DFT results

rev-vdW-DF2 predicts that solid Pb(C14H23)2 (C14H23 has SMILES CC(C)c1cc(C(C)C)c(C(C)C)[cH-]1) (molecular crystal, space group P-1, 1 formula unit per primitive cell) (remark: this method missed its lab check on differences between like compounds) has a zero-point energy change on sublimation of -4.2 kJ mol⁻¹.
rev-vdW-DF2 gives the sublimation 1/4 Mg4(OiPr)4(Me)4(s) → MgC4H10O(g) (molecular crystal in the P2/c structure, primitive cell of 2 formula units) (remark: this method missed its lab check on differences between like compounds) a zero-point energy change on sublimation of -5.9 kJ mol⁻¹.
rev-vdW-DF2 predicts that solid Er(iPr-guan)3 (molecular crystal, space group P-1, 2 formula units per primitive cell) (remark: this method missed its lab check on differences between like compounds) has a zero-point energy change on sublimation of -4.2 kJ mol⁻¹.
rev-vdW-DF2 predicts that solid Fe(C8H14NO)2 (C8H14NO has SMILES CC([O-])=CC(C)=NC(C)C) (molecular crystal, space group Iba2, 4 formula units per primitive cell) (remark: this method missed its lab check on differences between like compounds) has a zero-point energy change on sublimation of -5.2 kJ mol⁻¹.
rev-vdW-DF2 gives solid Bi(iPr)3 (molecular crystal, space group Pc, 2 formula units per primitive cell) (remark: this method missed its lab check on differences between like compounds) a zero-point energy change on sublimation of -1.6 kJ mol⁻¹.
rev-vdW-DF2 gives the sublimation Ga2(C2H6NO)2(Et)4(s) → Ga2(C2H6NO)2(Et)4(g) (C2H6NO has SMILES NCC[O-]) (molecular crystal, space group P21/c, 2 formula units per primitive cell, hypothetical packing copied from the Al analogue) (remark: this method missed its lab check on differences between like compounds) a zero-point energy change on sublimation of -4.9 kJ mol⁻¹.
rev-vdW-DF2 predicts that CdBr2(s) → CdBr2(g) (2-formula-unit primitive cell of the layered P63mc crystal) (remark: this method missed its lab check on differences between like compounds) has a zero-point energy change on sublimation of -1.5 kJ mol⁻¹.